{"compound": "ScGeTe4", "space_group": "#36", "method": "r2SCAN+rVV10", "remark": "metallic, and in good metals electrons carry most of the heat", "bulk over shear modulus": 1.72, "longitudinal sound speed [km/s]": 2.83, "transverse sound speed [km/s]": 1.62, "mean sound speed [km/s]": 1.80, "Debye temperature [K]": 173, "minimum lattice thermal conductivity [W/(m K)]": 0.35}
{"compound": "La3Ru2Sn3", "space_group": "#12", "method": "r2SCAN", "remark": "metallic, and in good metals electrons carry most of the heat", "bulk over shear modulus": 2.05, "longitudinal sound speed [km/s]": 3.83, "transverse sound speed [km/s]": 2.08, "mean sound speed [km/s]": 2.32, "Debye temperature [K]": 233, "minimum lattice thermal conductivity [W/(m K)]": 0.51}
{"compound": "HfZnGa", "space_group": "#194", "method": "r2SCAN", "remark": "metallic, and in good metals electrons carry most of the heat", "bulk over shear modulus": 1.48, "longitudinal sound speed [km/s]": 4.83, "transverse sound speed [km/s]": 2.88, "mean sound speed [km/s]": 3.19, "Debye temperature [K]": 372, "minimum lattice thermal conductivity [W/(m K)]": 0.91}
{"compound": "SrMg4Pt", "space_group": "Pmma", "method": "r2SCAN", "remark": "metallic, and in good metals electrons carry most of the heat", "bulk over shear modulus": 1.82, "longitudinal sound speed [km/s]": 4.07, "transverse sound speed [km/s]": 2.29, "mean sound speed [km/s]": 2.55, "Debye temperature [K]": 260, "minimum lattice thermal conductivity [W/(m K)]": 0.57}
{"compound": "Y3Mg3PtGa2", "space_group": "#189", "method": "r2SCAN", "remark": "metallic, and in good metals electrons carry most of the heat", "bulk over shear modulus": 1.63, "longitudinal sound speed [km/s]": 4.81, "transverse sound speed [km/s]": 2.80, "mean sound speed [km/s]": 3.10, "Debye temperature [K]": 329, "minimum lattice thermal conductivity [W/(m K)]": 0.73}
{"compound": "Cr4ZnGeC2", "space_group": "#187", "method": "r2SCAN", "remark": "metallic, and in good metals electrons carry most of the heat", "bulk over shear modulus": 1.52, "longitudinal sound speed [km/s]": 5.92, "transverse sound speed [km/s]": 3.50, "mean sound speed [km/s]": 3.88, "Debye temperature [K]": 504, "minimum lattice thermal conductivity [W/(m K)]": 1.4}
{"compound": "PrCoAl4", "space_group": "#51", "method": "r2SCAN", "remark": "metallic, and in good metals electrons carry most of the heat", "bulk over shear modulus": 1.37, "longitudinal sound speed [km/s]": 6.26, "transverse sound speed [km/s]": 3.80, "mean sound speed [km/s]": 4.20, "Debye temperature [K]": 480, "minimum lattice thermal conductivity [W/(m K)]": 1.1}
{"compound": "C16H22CdN4O8", "space_group": "P-1", "method": "r2SCAN+rVV10", "bulk over shear modulus": 2.70, "longitudinal sound speed [km/s]": 4.49, "transverse sound speed [km/s]": 2.23, "mean sound speed [km/s]": 2.51, "Debye temperature [K]": 357, "minimum lattice thermal conductivity [W/(m K)]": 1.1}